| Formula | Space group | System | Method | Remark | Calculated band gap E_g [eV] |
|---|---|---|---|---|---|
| PbHg₃TeSe₃ | #8 | - | rMS-RPBEl | - | 0.57 |
| Sc₂Sb₂Se₃Te₃ | #6 | - | HSE12s | doubtful: the cells may differ in a second way, such as a distortion that only some of them made, so their differences needn't come from the stated change | 0.71 |
| Ta₅CoRu₅Pt | #44 | +4.5% shear strain between [010] and [001] | HSE06 | - | 0.00 |
| Ga₂Al₆N₄Sb₃As | #8 | +1.5% uniaxial strain along [010] | r2SCAN | - | 0.00 |
| Co7PtNi2 | P3m1 | - | r2SCAN | - | 0.00 |
| La₄RuAg₂ | #12 | at 6 GPa | HSE06 | - | 0.00 |
| Hf4VCN4 | I4mm | - | PBEsol | - | 0.00 |
| Ba3BiAs4 | Immm | +1.5% uniaxial strain along [001] | HSE06 | - | 0.00 |